Calculated properties

| compound | symmetry | case | theory | remark | enthalpy of formation [eV atom⁻¹] | observed |
|---|---|---|---|---|---|---|
| BaMg2Sb2 | Cmc21 | - | DFT-PBEsol | - | -0.70 | - |
| CuInGaO4 | R3m | - | rVV10 | doubtful: it includes the strain energy of another functional's geometry | -1.48 | - |
| La3Hg | P63/mmc | - | DFT-PBE | doubtful: it includes the strain energy of another functional's geometry | -0.21 | - |
| Al3As2Sb | P3m1 | - | DFT-PBE | - | -0.34 | - |
| MnPdGe | P-62m | FM ordering | WC | doubtful: it includes the strain energy of another functional's geometry | -0.28 | - |
| CrMo2CN2 | Imm2 | - | MACE-MPA-0 (machine-learned potential) | - | -0.21 | - |
| LaScTa2O8 | P2 | - | rSCAN | - | -3.50 | - |
| TlAlPAs | P3m1 | - | DFT-PBEsol | - | -0.10 | - |
| ordered Ge0.5Sn0.5S0.75Se0.25 | Cm | - | DFT (LDA) | - | -0.45 | - |
| CoNi4Si10 | R-3m | - | rev-vdW-DF2 | doubtful: it includes the strain energy of another functional's geometry | -0.38 | - |
| Zr3NbO8 | Pmmm | - | rSCAN | doubtful: it includes the strain energy of another functional's geometry | -3.46 | - |
| Bi2S3 | R-3m | - | LAK | doubtful: it includes the strain energy of another functional's geometry | -0.36 | Bi2S3 (orthorhombic, Pnma): formation enthalpy -143.1 kJ/mol, or -0.2966 eV/atom (298 K) |
| InSb3Se2Te4 | R3m | - | SevenNet-0+D3(BJ) (machine-learned potential) | - | -0.25 | - |
| Y3Ag2HgMg3 | Amm2 | - | PET-OMAD-S (machine-learned potential) | - | -0.19 | - |
| CdZrH6 | R-3m | - | PET-OMAD-S (machine-learned potential) | - | -0.04 | - |
| InGa2Al3P6 | Cm | - | DFT-PBEsol | - | -0.44 | - |
| ScIn2AlN4 | C2 | - | DFT-PBE | - | -0.46 | - |
| Mn2PtNi9 | P4/mmm | - | DFT-PBE | - | -0.09 | - |
| NbWS4 | P-6m2 | - | rVV10 | - | -1.02 | - |
| AgH4GaO4 | P2/m | - | PBE+D3 | - | -0.99 | - |
| EuYIr2As4 | Immm | - | PBE+U | - | -0.71 | - |
| Sn2GePb5 | P3m1 | - | DFT-r2SCAN | doubtful: it includes the strain energy of another functional's geometry | 0.22 | - |
| La7Pd3 | P6_3mc | - | MACE-MPA-0 (machine-learned potential) | - | -0.53 | - |
| ordered K0.5Li0.5TaSe3 | R3 | - | DFT-PBE | - | -0.78 | - |